Simulation summary

Calculations on tetragonal BiAg2GeO5 (space group No. 129) with r²SCAN+rVV10 yield a formation enthalpy of -0.89 eV per atom.
Calculations on orthorhombic GdSbO3 (space group No. 62) with DFT-r2SCAN yield a formation enthalpy of -2.43 eV per atom.
With DFT-r2SCAN, we obtain for triclinic Mo2SrO4 (space group No. 2) a formation enthalpy of -2.32 eV per atom.
Calculations on monoclinic La3SrSbSe4 (space group No. 10) with DFT-r2SCAN yield a formation enthalpy of -2.10 eV per atom.
Calculations on La3RhSe2 (space group P-3m1) with DFT-r2SCAN yield a formation enthalpy of -1.74 eV per atom.
With DFT-HSE06, we obtain for rhombohedral CrAl3O6 (space group No. 148) a formation enthalpy of -2.95 eV per atom.
Calculations on Sc9Ti13N26 (space group C2/m) with DFT-r2SCAN yield a formation enthalpy of -1.85 eV per atom.
With r²SCAN+rVV10, we obtain for Cs2ErInBr4Cl2 (space group P21/c) a formation enthalpy of -1.99 eV per atom.